- GaKFr₂Cl₆ (Fm-3m): AK13 median photon energy hν for optical transitions 12.92 eV